DFT results

HfTaSi (space group I4/mmm), (001) surface, 21.7 Å film
functional: HSEsol
calculated band gap: 0.0 eV

MgLa2Cu2 (space group P4/mbm), (101) surface, 5.2 Å film
functional: PBEsol
workfunction: 2.8 eV

MgCdS2 (space group Pna21), (100) slab, film thickness 10.6 Å
functional: PBEsol
CBM depth below vacuum: 4.0 eV

L12 ScIr3 (space group Pm-3m)
functional: PET-OMat-S (machine-learned potential)
average volume per atom: 15 A^3/atom

MgHfBi (space group I4/mmm), Hf-site Mo, on 1 of 10 sublattice sites
functional: PET-OMat-S (machine-learned potential)
substitution energy: 1.0 eV

Y3O (space group P6322), neutral Y vacancy, Y-rich case, periodic cell with 24 atoms
functional: PBEsol
formation energy E_f: 2.0 eV

In2AlAs3 (space group C2221), Si substituting for As (next to 2 Al and 2 In), 1 in 12
functional: vdW-DF3-opt1
remark: doubtful: it includes the strain energy of another functional's geometry
substitution energy: 1.7 eV

6R-tantalum diselenide (space group R3m), Se-site Sb (site 2 of 4), on 1 of 16 sublattice sites
functional: r2SCAN-L
remark: doubtful: it includes the strain energy of another functional's geometry
substitution energy: 2.2 eV

Mg4RhAu2Ag (space group R-3m), Mg-site Cd (next to 3 Ag, 4 Au, 6 Mg and 1 Rh), on 1 of 16 sublattice sites
functional: MS0
D(E) averaged from about 0.4 eV below to about 0.4 eV above EF: 0.320 states/eV per atom

CdHg3ZnSe5 (space group Imm2), (010) slab, film thickness 8.5 Å
functional: LDA
E_vac − E_VBM: 5.5 eV

ZrMoGe (space group Pnma), (100) slab, film thickness 3.5 Å
functional: PET-OMat-S (machine-learned potential)
γ_surf: 2.2 J m⁻²

Mo5RuIrAl (space group Pmm2)
functional: HSE06
D(E) averaged from about 0.4 eV below to about 0.4 eV above EF: 0.424 states/eV per atom